DFT results

rev-vdW-DF2 run on elementary step AlH₂* + NiCl₂* → AlH₂Cl* + NiCl* on Al-terminated NiAl(100) finished: transition-state Ni–Cl bond length for the bond being broken = 2.40 Å, d_TS(Al-Cl), forming bond = 2.54 Å, TS imaginary mode frequency with a frozen slab (absolute value) = 44 cm⁻¹, transition-state net Bader charge of the adsorbate = -3.01 e, E_ZPE(TS) − E_ZPE(IS) = 0.01 eV